Simulation summary

1. bare, unpassivated (110) RuAl, surface Ru atom (bonded to 6 Al and 4 Ru, and to F and B of the adsorbate; 0.1 Å above the adsorbate-free surface's top heavy atom; one of 2 alike) beside intact adsorbed BF3, at a coverage of 1.00/nm²: RPBE ΔSCF on r2SCAN+rVV10 geometries (remark: its lab check passed, but had no case like this) XPS chemical shift of Ru 3d5/2 from the substrate component 0.01 eV
2. hydroxylated α-Al2O3(0001), with 15.3 bridging OH per nm², Ru atom (in C8H10O2Ru; bonded to 6 C, and to O of the surface) of the adsorbed product of the step Ru(dmbd)(CO)3 → Ru(dmbd)(CO)2* + CO (dmbd = 2,3-dimethylbutadiene), coverage 0.73 per nm²: PBEsol ΔSCF on r2SCAN+rVV10 geometries (remark: not checked against measurements; the product may have lower forms; less sure for a transition metal in a compound) core-level Ru 3d5/2 binding-energy shift (relative to Ru bonded to 7 C in gaseous Ru(dmbd)(CO)3) -1.59 eV
3. α-cristobalite SiO2(101) surface with 4.9 single silanol groups per nm², Ru atom (in a molecule with no bond to the surface; bonded to 10 C) of intact adsorbed RuCp2, at a coverage of 0.61/nm²: HSE06 ΔSCF on r2SCAN+rVV10 geometries (remark: not checked against measurements; less sure for a transition metal in a compound) core-level Ru 3d5/2 binding-energy shift (relative to Ru bonded to 10 C in gaseous RuCp2) 0.17 eV
4. bare Ru(0001), Ru atom (in C14H16Ru; bonded to 10 C, and to Ru of the surface) of reacted Ru(EtCp)2 (split into C14H16Ru (on Ru) and 2 × H (on Ru)), coverage 0.99 per nm²: r2SCAN ΔSCF on r2SCAN+rVV10 geometries (remark: not checked against measurements; other products may be lower; less sure for a transition metal in a compound) core-level Ru 3d5/2 binding-energy shift (relative to Ru bonded to 10 C in gaseous Ru(EtCp)2, after adding the adsorbate-free surface's work function) -0.04 eV, initial-state part of the Ru 3d5/2 shift (relative to Ru bonded to 10 C in gaseous Ru(EtCp)2, after adding the adsorbate-free surface's work function) 2.31 eV, final-state (screening) part of the Ru 3d5/2 shift (relative to Ru bonded to 10 C in gaseous Ru(EtCp)2, after adding the adsorbate-free surface's work function) -2.35 eV